First-principles data

- clean InP(110), surface P atom (bonded to 3 In, and to W of the adsorbate; 0.3 Å below the adsorbate-free surface's top heavy atom) beside the adsorbed product of the step WF6 → WF5* + F*, adsorbate coverage of 0.68 per nm²: PBEsol ΔSCF on r2SCAN+rVV10 geometries (remark: its lab check passed, but had no case like this; the product may have lower forms; less sure, as electrons probably drifted into a level that the hole pulls down) BE(P 2p3/2) relative to E_vac of the surface prior to adsorption (single-line experimental calibration) 133.77 eV, XPS chemical shift of P 2p3/2 from the substrate component 0.27 eV